Computed values

- CoS₂ in Pnnm, #58: r2SCAN magnetic moment per atom 0.33 μ_B/atom; vs expt.: CoS2 (pyrite, Pa-3): saturation moment per atom = 0.283 μB
- Cu₂ZrCl₆ in P3̄, #147: r2SCAN magnetic moment per atom 0.00 μ_B/atom
- Zn2AlSn7 in P-1: r2SCAN magnetic moment per atom 0.00 μ_B/atom
- LiBa₂AuP₂ in P6̄m2, #187: r2SCAN+rVV10 magnetic moment per atom 0.00 μ_B/atom